Crystal; Space group; System; Method; Result
AlZn₂Ag; I-4m2, tetragonal; -; PBEsol; phonon-limited resistivity at 300 K 8.2 μΩ cm
Ag₄SrBa₃Se₆; Cm, monoclinic; -1.5% biaxial strain in the (100) plane; B3PW91; computed smallest direct gap 2.313 eV